Simulation summary

[r²SCAN+rVV10] orthorhombic CuLa2CsTeS3 (space group No. 63): Cs phonon band center = 61 1/cm, La phonon band center = 114 1/cm, Cu phonon band center = 93 1/cm, Te phonon band center = 91 1/cm, S phonon band center = 218 1/cm
[r²SCAN] 2H-copper aluminum oxide (space group No. 194), Al 2p core electrons, reference: aluminium, in space group 225: binding energy below the valence band edge = 73.63 eV, binding energy shift ΔE_B = 0.93 eV, core-level binding energy shift due to initial-state effects = -1.07 eV, final-state part of the XPS binding energy shift = 2.00 eV